Simulation summary

| Compound | Symmetry | Method | Remark | net magnetization [μB/atom] |
|---|---|---|---|---|
| ZnSiSe | Pmn2$_1$ | r²SCAN | - | 0.00 |
| La12Ta3ReO28 | Pm | r2SCANh | the magnetic order is undecided | 0.05 |
| CsY$_{10}$Ni$_8$Bi$_8$Te$_4$ | Pm | r2SCAN+rVV10 | - | 0.00 |
| Ba2O(O2) | Pbcn | r²SCAN | - | 0.00 |
| Ag8AuV7F48 | C2/m | r²SCAN | - | 0.00 |
| Cs2Nd2Se3S | R-3m | r2SCAN+rVV10 | 4f moments left out | 0.00 |
| ZnS | Pnnm | r2SCAN+rVV10 | - | 0.00 |
| Ag$_2$BeSnS$_4$ | I-42m | r²SCAN | - | 0.00 |